Mg2Pd (space group Pnma) (wavelength: 633, thickness: 10) was studied in r²SCAN, for the best-conducting or the mean polarisation, where its lowest plasmon resonance energy (max-conductivity or avg. polarization) equals 9.47 eV.
Within r²SCAN, La6WO12 (space group R-3) is found to have a V/N of 16 Å^3/atom.
MgAlSiN3 (space group Cc) was studied in r²SCAN, where its maximum thickness-mode coupling k_t² for longitudinal bulk acoustic waves equals 9.9 %, its d33,max equals 7.4 pC/N, its highest longitudinal piezoelectric stress constant equals 1.80 C/m², its maximum e31,f equals 1.35 C/m², its largest g33 over all crystal orientations equals 69.4 mV m/N and its maximum energy harvesting figure of merit e31,f²/ε equals 18.4 GPa.
Within r²SCAN+rVV10, CdZnSi2As4 (space group No. 82) is found to have a formation energy of -0.2 eV per atom.
Within Boltzmann equation in PET-MAD, on a structure that the potential relaxed and DFT didn't, PbCl2-type barium bromide chloride (temperature: 300) is found to have a wave-like tunneling fraction of κL at room temperature from the Boltzmann transport equation with a machine learning potential of 12 %, a fraction of the scattering of heat-carrying phonons arising from four-phonon (4ph) processes at room temperature in a Boltzmann transport calculation with a machine learning interatomic potential (MLIP) of 18 % and a MFP below which phonons contribute 50% of κ_lat at room temperature (ML potential, BTE) of 8.8 nm.
Within GGA-PBEsol, Sr2YN2 (space group No. 164) is found to have a V/N of 22 Å^3/atom.
In experiments on V2O5 (Pmmn), the refractive index is 2.42. V2O5 (vanadium(V) oxide) (space group No. 44) was studied in r²SCAN, of the electrons alone, at long wavelengths, where its refractive index equals 2.385 and its refractive index anisotropy (Δn) equals 0.396.
Within r²SCAN, Ag3F2 (space group No. 71) is found to have a magnetic moment per atom of 0.0 Bohr magnetons per atom.
ScCd3 (space group No. 194) was studied in r²SCAN, where its theoretical VBM–CBM gap equals 0.0 eV.
Within at 0 K, r²SCAN+rVV10, low-temperature orthorhombic ammonia borane (borazane) is found to have a maximum clamped Pockels coefficient r^S of 4.36 pm/V, a largest n³r at constant strain of 16.3 pm/V and a clamped n³r/ε in the optimal direction (ε parallel to the applied field) of 3.78 pm/V.
Within r²SCAN+rVV10, KGeCl2F (space group No. 11) is found to have a formation energy of -1.9 eV per atom.
Within Boltzmann equation in PET-MAD, on a structure that the potential relaxed and DFT didn't, K2Sb (space group No. 166) (temperature: 300) is found to have a direction-averaged lattice thermal conductivity at room temperature from the phonon BTE with a machine-learning interatomic potential of 0.63 W m⁻¹ K⁻¹, a κph at room temperature along the most thermally conductive direction, from the BTE using a machine learning potential (MLP) of 0.65 W m⁻¹ K⁻¹, a MLIP-BTE phonon thermal conductivity at room temperature, minimised over all directions of 0.59 W m⁻¹ K⁻¹, a κL anisotropy (max/min) at room temperature from the phonon BTE with an ML potential of 1.10, an average isotopically pure lattice thermal conductivity at room temperature (BTE, machine-learning potential) of 0.63 W m⁻¹ K⁻¹ and an average phonon linewidth as a percentage of frequency at room temperature from a BTE calculation with a machine learning potential (MLP) of 5.5 %.
Within r²SCAN, Ca2Pd (space group No. 139) is found to have a room-temperature resistivity of 9 μΩ·cm.
As measured, MgTa2O6 (P42/mnm) has a static permittivity of 30.3 (ceramic, at microwave frequency). Within HSE, MgTa2O6 (space group P42/mnm) is found to have a static dielectric constant of 31.
Within r²SCAN+rVV10, IrAsSe (space group No. 198) is found to have a static dielectric constant of 19.
SrNiN (space group No. 123) was studied in GGA-PBEsol, where its square-wire resistivity ρ (w = 8 nm, T = 300 K) equals 3.3 μΩ·cm and its phonon-limited mass resistivity at room temperature equals 19.4 μΩ cm g/cm³.
Experimentally, UO3 (hexagonal) has a formation enthalpy of -291.6 kcal/mol. UO3 (uranium(VI) oxide) (space group No. 63) was studied in r²SCAN+rVV10, where its formation energy equals -3.1 eV per atom.
CsTl3F4 (space group R3m) was studied in r²SCAN, where its crystallographic density Dx equals 6.95 g/cm3, its formation energy ΔEcp relative to the most competing phases equals 20 meV per atom and its atomization energy per atom equals 3.41 eV per atom.
low-pressure magnesium boron nitride was studied in r²SCAN, where its effective mass of electrons equals 0.36 mₑ.
LiZnVO4 (lithium zinc vanadate) (space group No. 63) was studied in r²SCAN, where its formation energy equals -2.3 eV per atom.
Within linear response in PBEsol, BaPdPbBi (space group No. 63) is found to have a total EPC strength of 0.73.
Pt5HgSi (space group No. 123) was studied in r²SCAN, where its logarithmic average phonon frequency ω_log in r2SCAN equals 9.5 meV, its London magnetic penetration depth of the defect-free crystal from r2SCAN equals 42 nm, its r2SCAN superconducting coherence length in the clean limit equals 926 nm and its λ × mean-squared phonon energy equals 81 meV².
Within r²SCAN+rVV10, CsBrF6 (cesium hexafluorobromate) (space group No. 148) is found to have a formation energy of -1.6 eV per atom.
Within r²SCAN, Ta2NiH (space group No. 140) is found to have a magnetic moment per atom of 0.0 Bohr magnetons per atom.